First-principles data

We ran ωB97X-D3(BJ) on gaseous SbCl3(PMe3) (name: trichloro(trimethylphosphine)antimony) and found that its Sb partial atomic charge (Hirshfeld) is 0.43 e, its Hirshfeld charge per Cl atom is -0.28 e and its Hirshfeld q(PMe3) is 0.41 e.